When CuTaCo2 (space group #123) is calculated with WC, the total magnetic moment per atom is 0.00 μ_B/atom. We ran SevenNet-0 (machine-learned potential) on Cu2CdWO4 (space group #107) and found that its elastic constant C11 is 79.08 GPa, its elastic constant C12 is 47.68 GPa, its elastic constant C13 is 16.94 GPa, its elastic constant C33 is 16.34 GPa and its elastic constant C44 is 0.94 GPa. When HfSiC2 (space group #186) is calculated with DFT (PBE), the hole conductivity effective mass (directional harmonic mean) is 0.385 mₑ. When rock-salt CsCl (space group Fm-3m) (-2% biaxial strain in the (001) plane) is calculated with DFT-LDA, the computed minimum direct band gap is 4.737 eV. Experiment gives unstrained CsCl (CsCl type, Pm-3m) a band gap of 8.3 eV (mostly low-temperature values). When Ag5As (space group #155) is calculated with DFT (r2SCAN), the density of states at the Fermi level is 0.204 states/eV per atom. We ran r²SCAN+D3(BJ) on a nanosheet of diantimony tritelluride (Sb2Te3) and found that its IP is 5.08 eV. When SnPbSi2O8 (space group Pmmm) is calculated with MACE-MPA-0 (machine-learned potential) (remark: without LO-TO splitting), the maximum zone-center phonon frequency (no LO-TO splitting) is 814 cm-1. When ordered ZnS0.5Se0.5 (space group #123) (under 2 GPa pressure) is calculated with DFT-LDA, the density of electronic states g(E) within roughly 0.2 eV on either side of the Fermi level is 0.240 states/eV per atom and the avg. Fermi velocity vF is 4.303 10⁵ m/s. We ran MACE-MPA-0 (machine-learned potential) on TaCoMo (space group #156) and found that its average volume per atom is 14.8 Å³ per atom. We ran DFT (PBEsol) on a sheet of WMoO6 (-1% uniaxial strain in its plane, at right angles to a shortest lattice vector) and found that its effective mass of electrons is 0.44 mₑ. When VSn2NbS8 (space group P2/m) is calculated with hybrid DFT (HSE06), the total magnetic moment per atom is 0.17 μ_B/atom. When SnSi3Ge4 (space group Pm) is calculated with DFT (PBEsol), the computed Eg is 0.00 eV. When HfCoNiSi2 (space group #119) (+1% axial strain in the [110] direction) is calculated with vdW-DF-cx, the total magnetic moment per atom is 0.00 μ_B/atom. We ran DFT (PBEsol) on Mg2GeSiN4 (space group #7) (remark: without LO-TO splitting) and found that its maximum zone-center phonon frequency (no LO-TO splitting) is 874 cm-1. When titanium(IV) oxide (TiO2) (space group #227) (-1.5% isotropic strain within the (110) plane) is calculated with DFT (PBEsol) (remark: doubtful), the lowest optical phonon frequency at Γ (imaginary shown as negative) is -62.43 cm-1. When Ga2AlSb3 (space group #119) is calculated with DFT (PBEsol), the elastic constant C13 is 38.42 GPa, the elastic constant C33 is 80.54 GPa, the elastic constant C44 is 38.44 GPa, the Poisson's ratio from the Hill-averaged bulk and shear moduli is 0.256, the empirically predicted hardness HV is 4.647 GPa and the vL (polycrystal) is 4.314 km/s. We ran HSE06@PBE on NaBa4Bi3O (space group #140) (+3% axial strain in the [001] direction) and found that its computed minimum direct band gap is 1.182 eV. When scandium orthoaluminate (ScAlO3) (space group #148) (R3-ordered, unlike-pair fraction 64%) is calculated with SevenNet-0 (machine-learned potential), the isotropic shear modulus μ (Hill approximation) is 92.00 GPa, the Young's modulus (Voigt–Reuss–Hill average) is 238.2 GPa, the max. Γ phonon freq. (computed cell) is 736.8 cm-1 and the ΔE vs. R3c order is 10.41 meV atom⁻¹. Experimentally, ScAlO3 (perovskite, Pnma) has a shear modulus of 140 GPa (isotropic aggregate value). When defect chalcopyrite ZnGa2Se4 (space group I-4) (-1% biaxial strain in the (001) plane) is calculated with DFT (PBEsol), the out-of-plane strain ε⊥ for the (001) orientation is 0.972 %. We ran DFT (PBEsol) on MnFe2Al (space group #139) (-0.75% isotropic strain within the (100) plane) and found that its max. Γ phonon freq. (computed cell) is 416.4 cm-1, its highest spin moment of any atom is 2.042 μ_B, its E(ε) − E(0) is 1.997 meV atom⁻¹ and its avg. in-plane stress (+ = tension) is -3.962 GPa. We ran DFT (PBE) on Mo2RuCoSi2 (space group #47) (-1.2% isotropic strain within the (001) plane) and found that its maximum distance from Si to its first-shell neighbors is 3.073 Å and its out-of-plane strain ε⊥ for the (001) orientation is 1.285 %. When Na5PF2 (space group P4/mmm) is calculated with PBE+D3(BJ), the density of electronic states g(E) within roughly 0.2 eV on either side of the Fermi level is 0.062 states/eV per atom. We ran DFT (PBE) on B4P3N (space group #215) and found that its bulk modulus B0 is 186 GPa. When NbAl2 (space group #225) is calculated with DFT (PBE), the average volume per atom is 20.3 Å³ per atom. When a nanosheet of TiPO3 is calculated with DFT (PBEsol), the avg. NN distance rNN is 1.678 Å, the thickness t measured between outermost atomic centres is 2.788 Å, the a-axis lattice constant is 4.859 Å and the average first-shell bond length around the O site is 1.553 Å. We ran DFT (r2SCAN) on Pb3HgS2Se2 (space group Cm) and found that its hole conductivity effective mass (directional harmonic mean) is 0.458 mₑ. We ran DFT (PBE) on Ba2ZrTe4 (space group I4/mmm) (-0.8% biaxial strain in the (001) plane) and found that its computed Eg is 0.00 eV. When Sr2HfMnO6 (space group #123) (uniaxial [100] strain of +4.5%, laterally clamped) is calculated with DFT (PBE) (remark: not the ground state), the total magnetic moment per atom is 0.30 μ_B/atom. We ran DFT (r2SCAN) on ordered GaAs0.25Sb0.75 (space group #38) and found that its average volume per atom is 27.3 Å³ per atom. We ran GFN1-xTB (tight binding) on 21R-carborundum (+1.6% biaxial strain parallel to (10-10), zero out-of-plane strain) and found that its effective mass of electrons is 0.58 mₑ. In the lab, unstrained SiC (phase not stated) shows an electron mass of 0.6 m_e (mean value). We ran EAM (force field) on TiMo6 (space group Fmmm) (remark: without LO-TO splitting) and found that its maximum zone-center phonon frequency (no LO-TO splitting) is 287 cm-1. We ran PBE0 on HfTi2O6 (space group #21) (keeping the GeTi2O6 lattice) and found that its computed Eg is 6.54 eV.